Relaxed structures from a DFT study of Ge at the coincidence interface of Mo(110) with O-terminated α-quartz SiO2(0001)

They can include metastable forms and reference structures, such as a clean host or a free molecule. Learned potentials proposed many of the starting structures, and made any amorphous part.

A periodic cell (GeMo100O72Si30), relaxed in r2SCAN with the first 35 atoms held:
203
Lattice="-5.4572 7.7176 0 -11.8239 -5.1451 0 0.0711 -0.8247 23.7967" pbc="T T T"
Mo -11.497 -1.322 0.016
Mo -6.066 6.372 0.036
Mo -10.755 -3.882 0.142
Mo -14.227 -1.244 0.085
Mo -3.311 -1.147 0.101
Mo -9.755 1.146 0.109
Mo -10.728 4.047 0.104
Mo -8.928 -1.288 0.152
Mo -15.163 1.236 0.177
Mo -4.249 1.394 0.173
Mo -5.194 3.97 0.153
Si -12.531 -2.792 21.05
Si -7.523 -2.19 21.165
Si -2.848 -1.933 21.163
Si -14.877 1.474 21.179
Si -10.098 1.715 21.177
Si -5.642 1.717 21.191
O -11.284 -2.181 21.86
O -13.486 1.748 22.001
O -7.02 1.66 22.048
O -8.462 -3.113 22.134
O -4.182 -2.129 22.053
O -1.855 1.932 22.136
O -6.837 -1.115 22.19
O -10.925 0.724 22.181
O -9.459 2.805 22.216
O -1.784 -1.354 22.317
O -4.506 1.902 22.337
O -16.039 1.476 22.351
Mo -13.236 3.101 23.634
Mo -7.103 0.399 23.694
Mo -1.542 0.508 23.728
Mo -12.432 0.595 23.664
Mo -7.851 2.904 23.659
Mo -5.852 -2.061 23.792
Mo -11.587 2.617 2.145
Mo -11.58 -5.106 2.21
Mo -9.724 -2.567 2.228
Mo -13.322 0.011 2.233
Mo -10.665 0.042 2.245
Mo -5.203 0.038 2.206
Mo -14.249 2.584 2.201
Mo -8.795 2.591 2.157
Mo -6.122 2.614 2.209
Mo -3.337 2.593 2.228
Mo -9.715 5.156 2.214
Mo -7.017 5.181 2.208
Mo -12.468 -2.547 2.253
Mo -7.02 -2.513 2.253
Mo -7.89 -0.007 2.251
Mo -2.428 0.027 2.286
Mo -4.256 5.172 2.262
Mo -9.743 1.316 4.44
Mo -7.008 1.307 4.449
Mo -10.625 3.875 4.438
Mo -10.632 -3.844 4.475
Mo -14.274 -1.264 4.472
Mo -11.542 -1.282 4.487
Mo -6.082 -1.278 4.457
Mo -3.366 -1.255 4.458
Mo -8.835 -1.248 4.467
Mo -15.179 1.31 4.463
Mo -12.451 1.311 4.463
Mo -4.276 1.306 4.474
Mo -1.54 1.313 4.468
Mo -13.358 3.88 4.453
Mo -7.921 3.876 4.452
Mo -5.185 3.868 4.463
Mo -6.086 6.438 4.479
Mo -11.546 -5.106 6.685
Mo -12.45 -2.551 6.703
Mo -9.72 -2.562 6.71
Mo -7.008 -2.552 6.663
Mo -13.36 0.002 6.684
Mo -10.64 0.019 6.694
Mo -7.92 0.02 6.684
Mo -5.181 0.029 6.679
Mo -2.442 0.015 6.699
Mo -14.279 2.593 6.685
Mo -11.554 2.593 6.677
Mo -8.819 2.598 6.673
Mo -6.097 2.6 6.684
Mo -3.353 2.591 6.699
Mo -9.728 5.16 6.683
Mo -6.997 5.169 6.686
Mo -4.261 5.159 6.697
Mo -12.478 1.275 8.841
Mo -10.612 -3.842 8.932
Mo -14.288 -1.29 8.944
Mo -6.078 -1.283 8.899
Mo -3.369 -1.26 8.918
Mo -8.858 -1.246 8.901
Mo -15.184 1.3 8.876
Mo -7.023 1.327 8.903
Mo -4.23 1.272 8.901
Mo -10.614 3.904 8.89
Mo -5.172 3.888 8.935
Mo -6.087 6.441 8.876
Mo -11.56 -1.292 9.037
Mo -9.761 1.298 8.96
Mo -1.516 1.309 9.02
Mo -13.36 3.867 8.969
Mo -7.933 3.88 8.954
Ge -11.408 2.44 10.86
Mo -7.015 5.3 10.949
Mo -11.464 -5.158 11.024
Mo -7.874 -0.033 10.986
Mo -5.235 0.032 10.963
Mo -13.422 0.11 11.028
Mo -5.981 2.434 11.03
Mo -7.123 -2.416 11.069
Mo -4.277 5.195 11.125
Mo -9.641 -2.504 11.215
Mo -10.758 -0.134 11.201
Mo -2.27 0.063 11.179
Mo -3.512 2.526 11.205
Mo -14.126 2.578 11.25
Mo -8.819 2.765 11.272
Mo -9.742 5.019 11.255
O -10.249 -4.132 12.492
O -14.684 -0.96 12.492
O -4.229 -0.864 12.557
O -8.909 0.78 12.593
O -5.977 -2.987 12.716
O -7.208 2.874 12.683
O -5.799 5.065 12.674
O -12.405 -0.001 12.814
O -0.668 0.102 12.81
O -2.996 1.341 12.831
O -10.144 -1.411 12.905
O -13.156 2.696 13.016
Si -13.549 -0.739 13.701
Si -3.714 0.176 13.713
Si -6.471 3.966 13.653
Si -11.213 -4.722 13.753
Si -9.275 -0.318 13.757
Si -12.053 3.608 13.751
O -13.017 -2.127 14.278
O -15.811 1.754 14.294
O -10.798 2.807 14.418
O -7.958 -0.94 14.464
O -5.308 3.227 14.489
O -2.643 -0.554 14.664
O -4.923 0.667 14.655
O -7.53 4.598 14.68
O -10.168 0.327 14.928
O -7.385 -3.434 14.994
O -14.171 -0.027 15.001
O -11.54 -3.938 15.124
Si -5.406 1.96 15.486
Si -15.214 1.042 15.608
Si -10.541 1.742 15.606
Si -8.074 5.826 15.56
Si -12.521 -2.768 15.665
Si -7.746 -2.025 15.656
O -4.097 -2.295 16.038
O -6.913 1.724 15.98
O -4.634 5.515 16.397
O -9.101 -2.149 16.5
O -11.864 1.529 16.478
O -11.684 -1.77 16.619
O -1.943 1.853 16.551
O -9.363 2.201 16.614
O -6.556 -1.614 16.651
O -14.417 1.967 16.674
O -4.512 2.28 16.772
O -7.144 6.141 16.832
Si -5.104 -1.941 17.245
Si -7.906 1.916 17.236
Si -10.335 -1.91 17.499
Si -13.04 1.829 17.523
Si -5.685 6.047 17.505
Si -3.116 2.357 17.553
O -11.571 -5.389 18.048
O -4.618 -0.586 17.961
O -14.723 -1.281 18.073
O -7.833 0.576 18.142
O -7.484 3.171 18.161
O -12.762 3.208 18.328
O -10.539 4.547 18.296
O -10.132 -0.568 18.383
O -10.412 -3.142 18.518
O -13.092 0.634 18.607
O -5.784 5.069 18.774
O -3.217 1.419 18.858
Si -10.956 -4.471 19.215
Si -8.795 -0.169 19.21
Si -13.907 -0.58 19.28
Si -4.044 0.107 19.286
Si -11.516 3.678 19.251
Si -6.7 3.895 19.371
O -8.189 -1.511 19.861
O -10.838 2.372 19.902
O -12.969 -1.688 19.955
O -2.975 -0.843 20.006
O -15.193 2.565 20.033
O -5.676 2.934 20.144
O -12.136 -4.147 20.262
O -5.271 0.416 20.299
O -14.86 0.028 20.443
O -6.414 -3.148 20.526
O -8.989 0.811 20.456
O -7.761 4.439 20.464

A periodic cell (GeMo100O72Si30), relaxed in r2SCAN with the first 35 atoms held:
203
Lattice="-5.4572 7.7176 0 -11.8239 -5.1451 0 0.0711 -0.8247 23.7967" pbc="T T T"
Mo -11.497 -1.322 0.016
Mo -6.066 6.372 0.036
Mo -10.755 -3.882 0.142
Mo -14.227 -1.244 0.085
Mo -3.311 -1.147 0.101
Mo -9.755 1.146 0.109
Mo -10.728 4.047 0.104
Mo -8.928 -1.288 0.152
Mo -15.163 1.236 0.177
Mo -4.249 1.394 0.173
Mo -5.194 3.97 0.153
Si -12.531 -2.792 21.05
Si -7.523 -2.19 21.165
Si -2.848 -1.933 21.163
Si -14.877 1.474 21.179
Si -10.098 1.715 21.177
Si -5.642 1.717 21.191
O -11.284 -2.181 21.86
O -13.486 1.748 22.001
O -7.02 1.66 22.048
O -8.462 -3.113 22.134
O -4.182 -2.129 22.053
O -1.855 1.932 22.136
O -6.837 -1.115 22.19
O -10.925 0.724 22.181
O -9.459 2.805 22.216
O -1.784 -1.354 22.317
O -4.506 1.902 22.337
O -16.039 1.476 22.351
Mo -13.236 3.101 23.634
Mo -7.103 0.399 23.694
Mo -1.542 0.508 23.728
Mo -12.432 0.595 23.664
Mo -7.851 2.904 23.659
Mo -5.852 -2.061 23.792
Mo -11.601 2.618 2.14
Mo -11.596 -5.104 2.214
Mo -9.742 -2.564 2.227
Mo -13.335 0.013 2.237
Mo -10.679 0.046 2.245
Mo -7.904 -0.004 2.249
Mo -5.215 0.039 2.206
Mo -14.263 2.589 2.202
Mo -8.809 2.594 2.155
Mo -6.134 2.619 2.203
Mo -3.35 2.597 2.228
Mo -9.728 5.159 2.216
Mo -7.029 5.182 2.213
Mo -12.479 -2.542 2.253
Mo -7.035 -2.514 2.251
Mo -2.44 0.03 2.284
Mo -4.266 5.18 2.264
Mo -6.109 -1.272 4.448
Mo -9.769 1.324 4.438
Mo -7.036 1.319 4.442
Mo -13.388 3.878 4.448
Mo -10.648 3.882 4.444
Mo -7.939 3.883 4.445
Mo -10.659 -3.833 4.481
Mo -11.57 -1.277 4.488
Mo -3.391 -1.256 4.458
Mo -14.294 -1.245 4.481
Mo -8.857 -1.244 4.465
Mo -15.215 1.316 4.468
Mo -12.477 1.321 4.463
Mo -4.301 1.315 4.47
Mo -1.571 1.317 4.473
Mo -5.209 3.877 4.467
Mo -6.11 6.448 4.481
Mo -5.223 0.029 6.648
Mo -11.589 -5.107 6.699
Mo -9.771 -2.559 6.709
Mo -7.043 -2.551 6.664
Mo -12.501 -2.547 6.721
Mo -13.408 0.015 6.695
Mo -10.687 0.023 6.696
Mo -7.954 0.019 6.663
Mo -2.474 0.03 6.687
Mo -14.32 2.606 6.699
Mo -11.595 2.597 6.686
Mo -8.852 2.59 6.686
Mo -6.141 2.616 6.669
Mo -3.406 2.61 6.695
Mo -9.762 5.16 6.667
Mo -7.039 5.176 6.701
Mo -4.302 5.178 6.706
Mo -4.286 1.323 8.83
Mo -6.143 -1.302 8.857
Mo -3.437 -1.289 8.907
Mo -8.913 -1.235 8.893
Mo -15.263 1.34 8.921
Mo -12.507 1.307 8.879
Mo -9.774 1.311 8.909
Mo -7.019 1.322 8.907
Mo -10.695 3.873 8.914
Mo -6.153 6.47 8.924
Mo -10.693 -3.817 8.978
Mo -14.341 -1.265 8.963
Mo -11.603 -1.259 9.04
Mo -1.581 1.329 8.957
Mo -13.435 3.874 8.957
Mo -7.998 3.905 8.961
Mo -5.238 3.947 8.957
Mo -7.94 0.025 10.936
Mo -6.086 2.61 10.944
Mo -2.573 -0.043 10.984
Ge -5.324 0.1 10.951
Mo -11.563 2.494 10.955
Mo -11.643 -5.151 11.12
Mo -7.115 -2.345 11.07
Mo -13.525 0.104 11.056
Mo -9.604 -2.435 11.225
Mo -10.846 -0.045 11.227
Mo -3.623 2.42 11.197
Mo -14.276 2.584 11.151
Mo -9.022 2.629 11.192
Mo -9.836 5.041 11.23
Mo -4.358 5.208 11.155
Mo -7.07 5.28 11.207
O -10.049 -4.014 12.534
O -14.718 -1.094 12.477
O -7.366 3.407 12.49
O -3.226 -1.41 12.666
O -8.673 0.946 12.686
O -12.683 2.751 12.7
O -5.912 -2.703 12.813
O -12.456 -0.126 12.798
O -2.935 1.155 12.753
O -10.085 -1.245 12.876
O -5.646 5.17 12.859
O -0.442 0.169 13.006
Si -13.578 -0.902 13.688
Si -3.359 -0.094 13.705
Si -11.943 3.778 13.726
Si -6.39 4.001 13.69
Si -10.934 -4.626 13.818
Si -9.219 -0.164 13.751
O -5.381 2.843 14.156
O -13.014 -2.266 14.309
O -15.501 1.846 14.3
O -4.753 0.327 14.464
O -7.994 -0.845 14.553
O -10.746 3.077 14.577
O -7.617 -3.424 14.768
O -10.208 0.517 14.821
O -2.372 -0.52 14.907
O -7.228 4.563 14.933
O -14.18 -0.176 14.993
O -11.223 -3.817 15.187
Si -5.213 1.672 15.264
Si -7.766 -2.051 15.607
Si -15.101 1 15.599
Si -10.408 1.891 15.635
Si -12.341 -2.761 15.692
Si -7.874 5.81 15.731
O -6.603 1.489 16.046
O -9.377 5.38 16.089
O -4.121 2.198 16.319
O -4.601 5.567 16.34
O -6.436 -1.817 16.465
O -11.561 -1.624 16.541
O -9.071 2.211 16.482
O -9 -2.153 16.613
O -11.634 1.674 16.639
O -13.435 -3.348 16.727
O -14.257 1.869 16.658
O -7.069 6.129 17.077
Si -5.042 -2.052 17.206
Si -7.669 1.859 17.201
Si -2.978 2.298 17.442
Si -10.287 -1.836 17.517
Si -12.931 1.805 17.57
Si -5.542 6.055 17.571
O -14.701 -1.332 18.015
O -4.701 -0.691 17.987
O -11.38 -5.39 18.067
O -7.25 3.144 18.097
O -7.731 0.56 18.165
O -10.525 4.421 18.24
O -10.082 -0.483 18.376
O -12.817 3.187 18.409
O -10.463 -3.047 18.553
O -13.007 0.557 18.586
O -3.33 1.383 18.717
O -5.585 5.056 18.826
Si -10.907 -4.415 19.249
Si -13.911 -0.606 19.238
Si -8.745 -0.132 19.218
Si -4.096 0.078 19.256
Si -11.527 3.666 19.262
Si -6.597 3.923 19.358
O -8.215 -1.496 19.884
O -10.882 2.358 19.932
O -13.011 -1.711 19.96
O -3.009 -0.799 20.04
O -15.158 2.648 20.104
O -5.633 2.974 20.208
O -12.138 -4.147 20.254
O -5.312 0.432 20.268
O -14.864 0.069 20.367
O -8.955 0.868 20.442
O -7.735 4.491 20.37
O -6.382 -3.092 20.497

A periodic cell (GeMo100O72Si30), relaxed in r2SCAN with the first 35 atoms held:
203
Lattice="-5.4572 7.7176 0 -11.8239 -5.1451 0 0.0711 -0.8247 23.7967" pbc="T T T"
Mo -11.497 -1.322 0.016
Mo -6.066 6.372 0.036
Mo -10.755 -3.882 0.142
Mo -14.227 -1.244 0.085
Mo -3.311 -1.147 0.101
Mo -9.755 1.146 0.109
Mo -10.728 4.047 0.104
Mo -8.928 -1.288 0.152
Mo -15.163 1.236 0.177
Mo -4.249 1.394 0.173
Mo -5.194 3.97 0.153
Si -12.531 -2.792 21.05
Si -7.523 -2.19 21.165
Si -2.848 -1.933 21.163
Si -14.877 1.474 21.179
Si -10.098 1.715 21.177
Si -5.642 1.717 21.191
O -11.284 -2.181 21.86
O -13.486 1.748 22.001
O -7.02 1.66 22.048
O -8.462 -3.113 22.134
O -4.182 -2.129 22.053
O -1.855 1.932 22.136
O -6.837 -1.115 22.19
O -10.925 0.724 22.181
O -9.459 2.805 22.216
O -1.784 -1.354 22.317
O -4.506 1.902 22.337
O -16.039 1.476 22.351
Mo -13.236 3.101 23.634
Mo -7.103 0.399 23.694
Mo -1.542 0.508 23.728
Mo -12.432 0.595 23.664
Mo -7.851 2.904 23.659
Mo -5.852 -2.061 23.792
Mo -11.587 2.62 2.148
Mo -11.582 -5.102 2.214
Mo -9.723 -2.567 2.226
Mo -13.323 0.015 2.228
Mo -10.665 0.045 2.244
Mo -5.202 0.038 2.209
Mo -14.249 2.587 2.198
Mo -8.793 2.596 2.152
Mo -6.119 2.618 2.204
Mo -3.335 2.593 2.228
Mo -9.716 5.158 2.215
Mo -7.018 5.185 2.21
Mo -12.468 -2.542 2.256
Mo -7.02 -2.51 2.251
Mo -7.892 -0.003 2.252
Mo -2.427 0.028 2.279
Mo -4.252 5.175 2.263
Mo -9.744 1.319 4.446
Mo -10.623 3.88 4.437
Mo -7.919 3.88 4.448
Mo -10.627 -3.841 4.469
Mo -14.27 -1.25 4.477
Mo -11.542 -1.277 4.47
Mo -6.08 -1.272 4.451
Mo -3.365 -1.251 4.465
Mo -8.831 -1.246 4.461
Mo -15.177 1.315 4.466
Mo -12.451 1.322 4.454
Mo -7.009 1.311 4.452
Mo -4.269 1.315 4.472
Mo -1.543 1.32 4.467
Mo -13.364 3.89 4.463
Mo -5.185 3.876 4.461
Mo -6.088 6.449 4.477
Mo -11.541 -5.098 6.684
Mo -6.996 -2.552 6.67
Mo -12.449 -2.543 6.68
Mo -9.731 -2.535 6.712
Mo -13.348 0.014 6.687
Mo -10.639 0.037 6.675
Mo -7.905 0.019 6.668
Mo -5.181 0.033 6.684
Mo -2.432 0.032 6.703
Mo -14.275 2.596 6.68
Mo -11.548 2.606 6.684
Mo -8.818 2.61 6.678
Mo -6.093 2.608 6.678
Mo -3.362 2.601 6.687
Mo -9.73 5.17 6.687
Mo -6.991 5.177 6.686
Mo -4.269 5.176 6.685
Mo -10.592 -3.847 8.926
Mo -14.334 -1.266 8.91
Mo -8.853 -1.251 8.903
Mo -6.082 -1.278 8.898
Mo -3.355 -1.247 8.918
Mo -15.176 1.321 8.889
Mo -12.458 1.318 8.871
Mo -9.718 1.305 8.896
Mo -7.012 1.343 8.893
Mo -4.225 1.283 8.894
Mo -10.616 3.876 8.944
Mo -7.929 3.895 8.944
Mo -5.171 3.908 8.936
Mo -6.08 6.467 8.872
Mo -1.499 1.366 9.015
Mo -13.354 3.868 8.951
Ge -11.616 -1.325 9.082
Mo -5.199 0.036 10.94
Mo -6.993 5.324 10.938
Mo -11.47 -5.126 11.026
Mo -7.914 0.004 10.952
Mo -13.385 0.059 11.005
Mo -11.498 2.448 10.961
Mo -5.971 2.437 11.046
Mo -7.123 -2.389 11.113
Mo -4.282 5.209 11.126
Mo -9.522 -2.509 11.246
Mo -10.738 0.062 11.199
Mo -2.258 0.088 11.165
Mo -3.529 2.54 11.208
Mo -14.199 2.577 11.158
Mo -8.772 2.798 11.282
Mo -9.756 4.966 11.265
O -10.185 -4.15 12.519
O -14.703 -0.97 12.488
O -4.114 -0.839 12.493
O -8.983 0.799 12.566
O -12.693 2.679 12.712
O -7.185 2.829 12.735
O -5.802 5.056 12.669
O -5.89 -2.821 12.787
O -12.421 -0.041 12.829
O -0.638 0.127 12.828
O -2.965 1.372 12.824
O -10.147 -1.412 12.88
Si -13.57 -0.768 13.703
Si -9.322 -0.303 13.744
Si -3.68 0.194 13.69
Si -11.937 3.696 13.728
Si -6.457 3.96 13.661
Si -11.173 -4.716 13.76
O -13.055 -2.159 14.294
O -15.785 1.748 14.303
O -8.008 -0.9 14.478
O -10.744 2.952 14.539
O -5.281 3.245 14.502
O -4.929 0.667 14.591
O -2.634 -0.53 14.672
O -7.506 4.617 14.683
O -7.555 -3.461 14.803
O -10.224 0.389 14.882
O -14.17 -0.043 15.009
O -11.493 -3.919 15.127
Si -5.381 1.949 15.459
Si -7.796 -2.069 15.587
Si -15.21 1.024 15.619
Si -10.526 1.78 15.637
Si -8.049 5.845 15.561
Si -12.502 -2.775 15.67
O -4.062 -2.293 16.048
O -6.879 1.715 15.982
O -4.63 5.504 16.408
O -9.11 -2.192 16.489
O -6.549 -1.755 16.544
O -11.853 1.572 16.5
O -11.674 -1.747 16.602
O -1.884 1.821 16.595
O -9.327 2.159 16.645
O -14.414 1.959 16.676
O -4.459 2.235 16.729
O -7.128 6.168 16.836
Si -5.116 -1.986 17.221
Si -7.861 1.892 17.248
Si -10.333 -1.908 17.491
Si -13.046 1.829 17.536
Si -5.675 6.053 17.515
Si -3.092 2.323 17.553
O -4.711 -0.618 17.967
O -11.544 -5.389 18.051
O -14.729 -1.313 18.081
O -7.779 0.546 18.147
O -7.456 3.153 18.172
O -10.548 4.5 18.268
O -10.105 -0.556 18.352
O -12.795 3.203 18.356
O -10.427 -3.124 18.527
O -13.094 0.614 18.595
O -3.24 1.375 18.844
O -5.785 5.078 18.784
Si -10.952 -4.463 19.222
Si -8.78 -0.168 19.204
Si -13.915 -0.59 19.277
Si -4.085 0.076 19.273
Si -11.529 3.67 19.254
Si -6.689 3.895 19.382
O -8.208 -1.514 19.87
O -10.865 2.364 19.915
O -12.972 -1.69 19.957
O -3.006 -0.875 19.98
O -15.189 2.578 20.043
O -5.657 2.939 20.151
O -12.14 -4.149 20.262
O -5.289 0.41 20.303
O -14.866 0.033 20.433
O -8.987 0.83 20.433
O -6.402 -3.126 20.514
O -7.752 4.434 20.475

A slab (GeMo101O72Si30, net moment 3.5 μB), relaxed in r2SCAN with the first 35 atoms held:
204
Lattice="-5.4572 7.7176 0 -11.8239 -5.1451 0 0 0 35.64" pbc="T T F"
Si -12.531 -2.792 15.338
Si -7.523 -2.19 15.453
Si -14.877 1.474 15.468
Si -10.098 1.715 15.466
Si -5.642 1.717 15.479
Si -8.305 5.784 15.452
O -11.284 -2.181 16.149
O -13.486 1.748 16.289
O -7.02 1.66 16.337
O -9.639 5.588 16.342
O -8.462 -3.113 16.423
O -1.855 1.932 16.425
O -6.837 -1.115 16.478
O -10.925 0.724 16.47
O -9.459 2.805 16.505
O -16.039 1.476 16.639
O -4.506 1.902 16.625
O -7.241 6.363 16.605
Mo -7.851 2.904 17.947
Mo -13.236 3.101 17.922
Mo -7.103 0.399 17.982
Mo -1.542 0.508 18.017
Mo -12.432 0.595 17.952
Mo -11.426 -2.147 18.101
Mo -5.852 -2.061 18.081
Mo -5.995 5.548 18.121
Mo -8.857 -2.112 18.238
Mo -9.684 0.322 18.194
Mo -16.141 3.01 18.227
Mo -5.123 3.145 18.238
Mo -2.332 3.076 18.17
Mo -10.656 3.222 18.189
Mo -8.697 5.745 18.187
Mo -15.092 0.411 18.263
Mo -4.177 0.569 18.258
O -3.884 0.285 6.49
O -6.86 4.262 6.543
O -13.828 -0.552 6.608
O -9.394 -0.779 6.689
O -11.235 -4.004 6.813
O -12.017 2.921 6.923
O -3.335 3.763 7.005
O -8.003 1.276 7.315
O -9.924 -3.287 7.414
O -9.957 5.66 7.543
O -5.91 -2.204 7.77
Si -3.975 -0.498 7.883
Si -8.971 0.089 7.99
O -8.261 2.533 7.989
Si -6.903 3.518 7.963
Si -13.983 -1.159 8.092
Si -11.824 3.933 8.133
Si -10.67 -4.452 8.26
O -5.565 2.692 8.344
O -15.462 1.845 8.548
O -13.081 -2.357 8.649
O -2.563 -0.822 8.642
O -10.205 0.74 8.815
O -4.872 0.252 9.014
O -13.185 4.335 8.968
O -8.111 -0.749 9.07
O -10.797 3.3 9.225
O -7.203 4.452 9.261
O -14.234 -0.261 9.404
O -11.474 -4.099 9.622
Si -5.308 1.691 9.576
Si -7.911 5.782 9.809
Si -7.825 -2.079 9.919
Si -15.125 0.991 9.875
Si -10.45 1.889 9.912
Si -12.44 -2.867 10.034
O -9.355 5.405 10.41
O -6.643 1.544 10.454
O -4.194 2.334 10.564
O -4.631 5.591 10.606
O -6.485 -1.938 10.798
O -11.577 -1.733 10.809
O -11.697 1.45 10.848
O -14.293 1.871 10.943
O -9.185 2.039 10.906
O -9.027 -2.298 10.968
O -1.723 1.794 11.1
O -7.071 6.388 11.054
Si -5.056 -2.097 11.48
Si -7.754 1.779 11.565
Si -3.106 2.329 11.738
Si -5.654 6.102 11.741
Si -10.323 -1.903 11.81
Si -12.939 1.744 11.807
O -4.794 -0.741 12.314
O -16.898 2.284 12.415
O -2.979 3.819 12.371
O -7.73 0.448 12.496
O -7.442 3.04 12.532
O -10.475 4.389 12.547
O -12.764 3.137 12.631
O -10.128 -0.535 12.663
O -10.539 -3.061 12.903
O -13.063 0.551 12.896
O -3.478 1.389 12.996
O -5.822 5.046 12.953
Si -13.954 -0.615 13.542
Si -8.8 -0.183 13.512
Si -4.159 0.046 13.538
Si -11.521 3.65 13.52
Si -10.944 -4.451 13.559
Si -6.674 3.887 13.648
O -8.305 -1.534 14.227
O -13.037 -1.718 14.264
O -3.034 -0.809 14.323
O -10.913 2.356 14.258
O -15.161 2.643 14.403
O -5.639 2.991 14.503
O -12.145 -4.181 14.611
O -5.335 0.403 14.608
O -14.885 0.047 14.709
O -8.981 0.843 14.735
O -7.734 4.463 14.744
O -11.863 4.624 14.755
Mo -11.513 1.797 20.227
Mo -8.725 1.764 20.247
Mo -12.398 -3.367 20.339
Mo -9.653 -3.392 20.312
Mo -13.25 -0.81 20.316
Mo -10.593 -0.781 20.331
Mo -7.817 -0.83 20.333
Mo -5.133 -0.787 20.291
Mo -14.175 1.76 20.282
Mo -6.051 1.795 20.29
Mo -3.267 1.77 20.311
Mo -9.642 4.335 20.303
Mo -12.405 4.379 20.338
Mo -6.948 4.354 20.296
Mo -4.184 4.353 20.349
Mo -5.144 6.932 20.293
Mo -2.356 -0.798 20.372
Mo -8.756 -2.072 22.548
Mo -6.01 -2.096 22.541
Mo -15.112 0.493 22.541
Mo -12.377 0.492 22.546
Mo -9.669 0.5 22.516
Mo -6.935 0.484 22.542
Mo -1.476 0.485 22.549
Mo -13.283 3.057 22.536
Mo -10.553 3.052 22.526
Mo -7.841 3.057 22.537
Mo -8.757 5.635 22.543
Mo -11.468 -2.1 22.561
Mo -4.21 0.489 22.556
Mo -5.114 3.05 22.55
Mo -16.014 3.052 22.552
Mo -2.378 3.069 22.56
Mo -6.015 5.62 22.564
Mo -12.382 -3.37 24.761
Mo -9.647 -3.377 24.777
Mo -13.296 -0.798 24.764
Mo -10.559 -0.796 24.777
Mo -7.839 -0.796 24.767
Mo -5.106 -0.799 24.78
Mo -2.382 -0.799 24.782
Mo -14.206 1.772 24.783
Mo -11.472 1.77 24.768
Mo -8.749 1.773 24.771
Mo -6.022 1.779 24.773
Mo -3.293 1.771 24.777
Mo -12.384 4.342 24.763
Mo -9.655 4.345 24.776
Mo -4.193 4.342 24.792
Mo -6.932 4.351 24.769
Mo -5.104 6.919 24.772
Mo -11.475 -2.077 26.983
Mo -8.737 -2.095 27.016
Mo -6.015 -2.082 27.017
Mo -15.112 0.486 27.007
Mo -12.391 0.495 27.01
Mo -9.669 0.476 27.023
Mo -6.932 0.486 27.022
Mo -4.21 0.497 27.018
Mo -1.471 0.479 26.988
Mo -2.357 3.045 27.03
Mo -16.043 3.075 27.026
Mo -13.285 3.056 27.016
Mo -10.567 3.068 27.018
Mo -7.837 3.052 27.02
Mo -5.116 3.065 27.014
Mo -8.734 5.642 27.028
Mo -6.01 5.626 27.014
Mo -9.627 -3.378 29.113
Mo -13.327 -0.776 29.12
Mo -10.61 -0.846 29.131
Mo -7.825 -0.797 29.135
Mo -5.124 -0.803 29.138
Mo -2.336 -0.746 29.131
Mo -8.772 1.745 29.14
Mo -14.174 1.763 29.145
Mo -11.486 1.785 29.146
Mo -3.318 1.788 29.117
Mo -9.631 4.377 29.136
Mo -4.226 4.36 29.147
Mo -5.074 6.898 29.12
Mo -6.036 1.779 29.15
Mo -12.366 4.34 29.151
Mo -6.913 4.333 29.15
Ge -12.384 -3.369 29.332
